Calculated properties

Pd5Cu (space group P4/mmm)
functional: OFR2
D(E) averaged from about 0.2 eV below to about 0.2 eV above EF: 1.752 states/eV per atom

AgGeSb (space group P6_3mc)
functional: MACE-MPA-0 (machine-learned potential)
elastic stiffness constant C44: 12.00 GPa
Poisson's ratio (Hill): 0.414
vL (polycrystal): 2.815 km/s
transverse sound velocity vt of the polycrystalline aggregate: 1.080 km/s
Debye characteristic temperature from elastic data: 125.7 K

Sc2CoIn (space group P4/mmm), -1.5% (100) biaxial strain, out-of-plane dimension fixed
functional: DFT (r2SCAN)
D(E) averaged from about 0.2 eV below to about 0.2 eV above EF: 0.415 states/eV per atom
average electron speed at the Fermi level: 4.768 10⁵ m/s
spin polarization ratio near the Fermi energy: -0.53 %
largest local magnetic moment (spin contribution): 1.517 Bohr magnetons
E_strain: 5.602 meV per atom
mean in-plane stress σ∥ (positive = tensile): -3.304 GPa

Rh7Al (space group Fm-3m)
functional: DFT-PBEsol
D(E) averaged from about 0.2 eV below to about 0.2 eV above EF: 0.955 states/eV per atom
G_Hill: 152.6 GPa
VRH Young's modulus: 386.1 GPa
elastic stiffness constant C11: 412.2 GPa
elastic stiffness constant C12: 204.3 GPa
elastic stiffness constant C44: 197.4 GPa